DFT results

compound, symmetry, case, functional, remark, result
silyl-transfer reaction RhCl(CO)2 + SiH2Cl2 → Rh(SiHCl2)(CO)2 + HCl in the gas phase, -, -, ωB97X-D3(BJ), -, "newly formed Rh–Si bond distance in product 1 2.26 Å; MBO(Rh–Si) for the new bond in the first product 0.86; q_Rh (Hirshfeld, product 1) 0.06 e; H–Cl internuclear separation for the new bond in the second-listed product 1.28 Å; MBO of the newly formed H–Cl bond in product 2 0.99"
restructured variant of non-crystalline Si3N4 carrying both NH and F, -, "one impact of a neutral 50 eV Ar atom, incident along the normal, on a line that passes 1.77 Å from H 0.7 Å above the top and 1.30 Å from N at the top, slab at 0 K, at the moment of the greatest force on the projectile", r2SCAN, "not checked against measurements; one trajectory, not a mean; a learned potential made the glass", "relative potential energy (reference: substrate at rest, projectile far from the surface) 21.93 eV"
m-ZrO2(-111) surface hydroxylated with 4.5 bridge-bonded OH per nm², -, "reaction (O)2Zr(C5H5)(NMe2)* + H2O → (O)2Zr(C5H5)(OH)* + HNMe2 (co-reactant's ligand exchange; following O-H* + ZrCp(NMe2)3 → O-Zr(C5H5)(NMe2)2* + HNMe2 and then O-H* + O-Zr(C5H5)(NMe2)2* → (O)2Zr(C5H5)(NMe2)* + HNMe2; the grafted Zr is bonded to three O of the surface), in-plane supercell area 1.33 nm²", transition-state theory on ωB97M-V//r2SCAN+rVV10, r2SCAN+rVV10 missed its lab check on barriers, "log₁₀ of the rate of crossing the barrier from the gas, per free site, in s⁻¹, at p = 1 Torr and T = 300 °C 4.6; log₁₀ of the rate of crossing the barrier from the gas, per free site, in s⁻¹, at p = 1 Torr and T = 400 °C 4.3; log10 of the rate constant in s⁻¹ from the adsorbed state at 100 °C 2.5; log10 of the rate constant in s⁻¹ from the adsorbed state at 200 °C 4.8; log10 of the rate constant in s⁻¹ from the adsorbed state at 300 °C 6.3; log10 of the rate constant in s⁻¹ from the adsorbed state at 400 °C 7.4"
one added water molecule (whole or as two hydroxyls) in amorphous In-Zn oxide (In:Zn = 2:1), -, "charge 0, as two hydroxyls, with O bonded to In at 2.20 Å, In at 2.31 Å, In at 2.40 Å, and O bonded to Zn at 2.02 Å, In at 2.26 Å", r2SCAN, a learned potential made the glass, highest harmonic vibrational frequency of the defect atoms (host fixed) 3768 cm^-1; mean Bader charge on those oxygen atoms -1.27 e
HfN, Fm-3m, "Pt diffusion by exchange with a vacancy, substitutional on the N site, paired with V_N", PBEsol on r2SCAN geometries, the same calculation in r2SCAN missed its lab check, activation energy of diffusion at a fixed vacancy concentration 3.42 eV
reaction H3PO4 + InCl2(PH2)(H2O) → P(O)(OH)2(OInCl2(H2O)) + PH3 in aqueous solution, -, "1 M undissociated species in pure water, implicit solvent only", LC-ωPBE-D3(BJ)/SMD//B3LYP-D4, checked against only a few measurements, ΔrG(25 °C) -14.6 kJ mol⁻¹
clean Cu(111), -, "reaction Ru(EtCp)2 → Ru(EtCp)* + EtCp* (Ru(EtCp)2 = bis(ethylcyclopentadienyl)ruthenium) at a full inhibitor layer of 1-hexyne (bound by BuCCH → C6H9* + ½ H2; 6.1 per nm²), at a gas pressure of 10 Pa, in a 1.48 nm² simulation cell", transition-state theory on optB88-vdW//r2SCAN+rVV10, "not checked against measurements; a structure isn't fully relaxed; a surface atom is drawn up, over an unknown barrier; from a constrained structure, not a true saddle; its electronic state is in doubt; with estimated vibrations", "log k (base 10, k in s⁻¹) for the surface reaction from the adsorbed state at 250 °C -38.8"
monoclinic HfO2, P21/c, "Si on Hf's site next to interstitial N, charge +3, C1 symmetry", HSE06 at r2SCAN's lattice, -, mean N–O distance (defect N to 2 O neighbours) 1.363 Å; mean Si–O distance (defect Si to 3 O neighbours) 1.723 Å
aqueous [Ga(C3H5O3)(H2O)4]²⁺, -, "octahedral, singlet, ligand bound by 1 alcohol OH and 1 carboxyl O, protonated at coordinated alcohol O; ligand, in any protonation state: L-lactate", ωB97M-V/SMD//B3LYP-D4 with no outer waters, -, Ga IAO atomic charge 1.40 e; intrinsic atomic orbital charge on the L-lactate ligand -0.4 e; IAO group charge averaged over the water ligands 0.25 e; IAO charge on the most positive H 0.460 e
the gas-phase reaction AlCl2(OEt) → AlHCl2 + MeCHO, -, -, ωB97M(2)//PBE0-D3(BJ), not checked against measurements, "reaction enthalpy change, ΔH_rxn (298 K) 187.7 kJ mol⁻¹"
reaction Ti(CH3)* + H* → Ti* + CH4* on Si-terminated C54-TiSi2(111), -, -, rev-vdW-DF2, "the saddle is only one stage's, and another may be higher; DFT didn't follow the whole path", "Ti-C separation at the saddle point for the dissociating bond 2.12 Å; C-H separation at the saddle point for the nascent bond 1.64 Å; imaginary frequency of the transition state (magnitude, rigid slab) 856 cm^-1; net adsorbate charge at the transition state from Bader analysis 0.69 e; change in forward activation energy on including zero-point energy 0.00 eV"
amorphous InGaZnO4 (cooled at 270 K/ps), -, "O atom (bonded to 1 In and 2 Ga; 3.48 Å from the defect) at interstitial H (charge +1; as a hydroxyl; nearest metals In at 2.7 Å, Zn at 2.8 Å, In at 2.8 Å, In at 3.1 Å and In at 3.1 Å)", r2SCAN, such values missed their lab check; a learned potential made the glass; includes a lasting rearrangement of the glass, ¹⁷O quadrupole coupling constant (C_Q) 6.61 MHz; η (EFG) 0.31